First-principles data

Formula & Space group & Case & Theory & Remark & Result \\
\hline
CH$_2$C(CH)NH$_2$* → CH$_2$C(CH)NH* + H* on Al/Cu-terminated θ-CuAl$_2$(101) & - & - & harmonic transition-state theory on rev-vdW-DF2 & this method missed its lab check on barriers; the surface itself rearranges & log10 of the forward rate constant in s⁻¹ (200 °C) 0.8; log10 of the forward rate constant in s⁻¹ (300 °C) 2.8; log10 of the forward rate constant in s⁻¹ (400 °C) 4.2 \\
amorphous Ta$_2$O$_5$ surface with OH at an areal density of 4.7 nm⁻² & - & adsorbed product of the step O-H* + O-AlEt2* → (O)2AlEt* + C2H6 (earlier: AlEt3 monomer binds at O-H and loses Et as C2H6), coverage 0.79 per nm² & r2SCAN on r2SCAN+rVV10 geometries & one small patch, and a learned potential made the glass; the surface is metastable, as it has a lower form; the product may have lower forms & shift of the vacuum level by the adsorbate (relative to the adsorbate-free surface) 0.42 eV \\
Si$_3$H$_8$ on Si-terminated CoSi$_2$(111) with a preadsorbed PF$_3$ density of 1.8 × 10¹⁴ cm⁻² & - & 1.12 nm² cell & rev-vdW-DF2 & this method missed its lab check on clean surfaces & adsorption energy (negative if bound) -0.61 eV; change in adsorption energy from the clean surface (positive if weaker) -0.09 eV \\
AlTi$_2$N & P6$_3$/mmc & Au substitutional on Al (AuAl) & DFT-r2SCAN & - & Bader charge of Au -2.16 e; magnetic moment of Au 0 μB; relaxation volume 2.3 Å³; shortest Au-Ti distance 2.85 Å; shortest Au-Al distance 2.94 Å \\
amorphous In-Ga-Zn-O (In:Ga:Zn = 3:1:1) & - & Ga atom (neighbours O at 1.82, 1.88 and 1.92 Å; H at 1.62 Å; nearest metal Ga at 3.09 Å; 1.62 Å from the defect) at an O vacancy holding two H (charge +2; as one H on metal and a hydroxyl; the missing O was bonded to 2 In and 1 Ga; nearest metals Ga at 1.7 Å, In at 2.3 Å, In at 2.9 Å, In at 3.3 Å and Zn at 3.4 Å) & LAK on r2SCAN geometries & such values missed their lab check; a learned potential made the glass; includes a lasting rearrangement of the glass & quadrupole coupling C_Q of ⁷¹Ga 17.0 MHz; field-gradient asymmetry η 0.61 \\
W(CO)6 adsorbed on bare AlN(10-10) & - & coverage 1.08 per nm², reacted: split into WC6O5 (on Al and N) and O (on Al), 1 C-O bond opened & rev-vdW-DF2//r2SCAN+rVV10 & not checked against measurements; other products may be lower & reactive adsorption energy from the gas (negative if exothermic) -5.63 eV \\
gaseous TaOBr & - & name: bromooxotantalum & B2GP-PLYP-D3(BJ)//ωB97X-D3(BJ) & not checked against measurements; a ground state's spin is unsure; lacks much of the ion's spin-orbit lowering & adiabatic electron affinity 1.86 eV \\
wurtzite AlN with carbon and oxygen impurities occupying 4.17% and 4.17% of the anion sublattice, respectively & - & stress-free, Al48C2N44O2 cell, uniform polarization reversal through the layered hexagonal structure & r2SCAN+rVV10 & this method missed its lab check; real films switch at far lower fields & intrinsic coercive field from the path's steepest slope (forward) 27.6 MV/cm; intrinsic coercive field from the path's steepest slope (backward) 27.6 MV/cm \\
zinc-blende GaP & F-43m & Mo on Ga's site, net spin 2 μB at charge +1 and 1 μB at charge 0 & DFT-r2SCAN & such barriers missed their lab check, and real ones can be far lower & classical capture barrier from the configuration-coordinate curves (hole capture at charge 0) 1.41 eV; Marcus capture barrier (hole capture at charge 0) 1.28 eV \\
OH-terminated α-cristobalite SiO$_2$(101) with 4.9 OH nm⁻² as single silanols & - & reaction O-SiH2(SiH3)* + NH3 → O-SiH2(NH2)* + SiH4 (co-reactant's ligand exchange; following O-H* + Si3H8 → O-SiH2(SiH3)* + SiH4; the grafted Si is bonded to one O of the surface), 1.63 nm² cell & RPBE//r2SCAN+rVV10 & not checked against measurements & adsorption energy before reaction (negative if bound) -0.41 eV; reaction energy (from the separated reactants to the separated products) -0.63 eV; reaction energy (from the separated reactants to the separated products, at the best site found) -0.88 eV; reaction energy (from the separated reactants to the adsorbed products, before desorption) -0.44 eV; desorption energy of the gaseous product -0.19 eV \\
clean GaAs(111)A-2×2 & - & reaction Al(CH3)3(g) → Al(CH3)2* + CH3* (dissociative adsorption; Al(CH3)2 goes to the As atom and CH3 to the Ga atom) at two bonded surface atoms (bare Ga and bare As), 1.66 nm² cell & RPBE//r2SCAN+rVV10 & not checked against measurements & adsorption energy before reaction (negative if bound) 0.25 eV; reaction energy (from the separated reactants to the product) -0.13 eV \\
the reaction Ni(CH2CHCH2)(Cp)* + O* → Ni(Cp)* + CH2CHCH2O* on Ni(111) & - & - & harmonic transition-state theory on optB88-vdW//rev-vdW-DF2 & the same calculation in rev-vdW-DF2 missed its lab check on barriers; the path may rise further; only an estimate, as no saddle converged & log10 of the forward rate constant in s⁻¹ (200 °C, per site at unit coverages) 7.7; log10 of the forward rate constant in s⁻¹ (300 °C, per site at unit coverages) 8.4; log10 of the forward rate constant in s⁻¹ (400 °C, per site at unit coverages) 8.9; log10 of the backward rate constant in s⁻¹ (300 °C, per site at unit coverages) 1.6 \\
a-InGaO (In:Ga = 3:1) & - & In atom (neighbours O at 2.10, 2.15, 2.16, 2.19, 2.36 and 2.36 Å; nearest metal In at 3.12 Å; 4.72 Å from the defect) at an O vacancy with one H 3.2 Å away (charge 0; as H on metal; the missing O was bonded to 4 In; the metals nearest to the vacant site are In at 1.9 Å, In at 2.0 Å, In at 2.4 Å, In at 3.8 Å and In at 3.8 Å) & DFT-r2SCAN & not checked against measurements; a learned potential made the glass; it may ionize in a larger cell; this method's Ga and In couplings were 30 to 70% too small in two measured radicals; the isotropic part lacks core polarization; this form is never the stable one in HSE06 & isotropic ¹¹⁵In hyperfine coupling 163 MHz; principal ¹¹⁵In hyperfine value (smallest in size) 161 MHz; principal ¹¹⁵In hyperfine value (middle in size) 161 MHz; principal ¹¹⁵In hyperfine value (largest in size) 168 MHz \\
amorphous In-Ga-Zn-O (In:Ga:Zn = 1:1:4) & - & O atom (bonded to 1 In and 3 Zn at 1.92 to 2.30 Å), defect-free, quenched sample 5 & DFT-r2SCAN & such values missed their lab check; a learned potential made the glass & quadrupole coupling C_Q of ¹⁷O -2.03 MHz; field-gradient asymmetry η 0.41 \\
V_O + S near the interface of a-La$_2$O$_3$ on a-SiO$_2$ & - & 0.5 Å into the amorphous La2O3 from interface 1 & HISS & one site in one model; the glass itself may hold the carrier; includes a wider rearrangement of the stack; its depth differs with its charge; the same calculation in HSE06 missed its lab check & transition level above valence band of amorphous La2O3 (0/-2) 4.68 eV \\
antipolar orthorhombic (Pbca) Hf$_{0.5}$Zr$_{0.5}$O$_2$ co-doped with 3.12 cat.% Ge and 3.12 cat.% Ti & - & stress-free, one quasi-random Hf15Zr15GeTiO64 cell & r2SCAN+rVV10 & - & volume per cation site 32.91 Å³ \\